At the r²SCAN level, Mg4PtAu [R-3m] shows a formation energy of -0.55 eV/atom.

At the r2SCAN shifted to the HSE06 gap level, the cesium protactinium rhenium oxide Cs₂Pa₃ReO₁₂ [R3̄m] shows an onset of direct absorption at 1 per μm of 3.46 eV, a theoretical onset above band gap of 0.16 eV, an onset of direct absorption at 10 per μm of 4.02 eV, a direct absorption at 589 nm of 0.00 per μm and an efficiency of an ideal solar cell 0.5 μm thick by direct absorption of 1.3 %.